Computed values

DFT (PBE) run on NiRuSi2 [Pmn21], Al at the Si position (Al_Si) (site 2 of 2), Al doping level: 25% finished: unit-cell parameter a = 3.035 Å, b = 5.596 Å, unit-cell parameter c = 6.257 Å, average bond length at the dopant site (8 nearest neighbors) = 2.533 Å, change in average atomic volume = 2.132 %
DFT-LDA run on MgO2Zn [P3m1], (11-20) facet, 6.5 Å thin film finished: electron affinity χ = 3.94 eV